Calculated properties

ZrHf₂Se₆ in P3̄1m, 1.5 GPa by PET-MAD-S 1.6+D3(BJ) (machine-learned potential) → lowest ω_opt(Γ) (< 0 if imaginary) 59.39 1/cm